Computed values

formula & space group & method & formation energy referenced to the Pm-3m phases of NbRh3 and HfRh3 [meV per atom] \\
\hline
intermetallic HfNbRh6 & #123 & RPA@r2SCAN & -11.01 \\